formula; case; method; remark; result
T-phase (P4mm) bulk BaTiO3; at -1% biaxial strain in its (001) plane; r2SCAN+rVV10; not checked against measurements; spontaneous polarization normal to (001) 39.5 μC/cm²
bulk ferroelectric Hf0.5Zr0.5O2 (Pca2_1); ordered alloy, at +1% biaxial strain in its (001) plane; r2SCAN+rVV10; not checked against measurements; spontaneous polarization normal to (001) (counted from cubic fluorite) 51.4 μC/cm²